First-principles data

We ran r2SCAN+rVV10 on Gd2SnAt2 (P-3m1) and found that its E_exf per unit area is 14.1 meV/Å², its exfoliation energy is 48 meV atom⁻¹, its exfoliation energy from a more stable stacking is 14.5 meV/Å² and its single-layer ionization energy (IE) is 4.26 eV.